Ga-Zn-O in the amorphous phase (Ga:Zn at. ratio 1:1), O atom (of those within 4 Å) whose 1s level changes most at an O vacancy holding one H (charge +1) | r2SCAN (remark: such values missed their lab check; a learned potential made the glass; some sites include a lasting rearrangement of the glass) | size of the quadrupole coupling C_Q of ¹⁷O (mean over 24 sites) 4.47 MHz | size of the quadrupole coupling C_Q of ¹⁷O (lowest of 24 sites) 1.76 MHz | size of the quadrupole coupling C_Q of ¹⁷O (highest of 24 sites) 6.19 MHz | scatter (1σ) of the size of the quadrupole coupling C_Q of ¹⁷O (over 24 sites) 1.48 MHz | size of the quadrupole coupling C_Q of ¹⁷O (mean over the 9 sites where it's bonded to 2 Ga and 1 Zn) 5.50 MHz | size of the quadrupole coupling C_Q of ¹⁷O (mean over the 6 sites where it's bonded to 2 Ga and 2 Zn) 2.25 MHz